monoclinic ZrO2 (P21/c) (001) surface, with water at a chemical potential of -1.5 eV from a free molecule's energy at 0 K, lowest termination found / r2SCAN+rVV10 (remark: this method missed its lab check) / surface energy: 1.44 J/m²